| Crystal | Symmetry | measured | Theory | Heat of formation [eV atom⁻¹] |
|---|---|---|---|---|
| orthorhombic SrNi3Zn2 | Cmmm | - | DFT-r2SCAN | -0.17 |
| rhombohedral GaZrS2 | R-3m | - | r2SCAN+rVV10 | -1.16 |
| MgAu2Ga | P63/mmc | - | DFT-r2SCAN | -0.44 |
| cubic Sn2GeN4 | Fd-3m | - | r2SCAN+rVV10 | 0.01 |
| orthorhombic Mo2Zn3B2 | Cmmm | - | r2SCAN+rVV10 | -0.21 |
| tetragonal ThAu2Zn2 | I4/mmm | - | DFT-PBE | -0.47 |
| orthorhombic HfNAt | Pmmn | - | r2SCAN+D4 | -1.54 |
| HgIn2S4 | Fd-3m | - | r2SCAN+rVV10 | -0.65 |
| Th3P4-type La3S4 | - | formation enthalpy = -401 kcal/mol (298 K) | DFT-r2SCAN | -2.47 |
| rhombohedral LiRhSe2 | R-3m | - | DFT-r2SCAN | -0.81 |
| MoReP | Pnma | - | DFT-r2SCAN | -0.28 |
| hexagonal AcPt3Zn2 | P6/mmm | - | DFT-PBE | -0.85 |
| Lu3Y2Pt2Pb | I-42m | - | DFT-r2SCAN | -0.95 |
| tetragonal ThPSe | P4/nmm | - | r2SCAN+rVV10 | -1.65 |
| NdThP3Se | P21/m | - | DFT-r2SCAN | -1.47 |
| cubic RbCdAlF6 | F-43m | - | DFT-r2SCAN | -3.23 |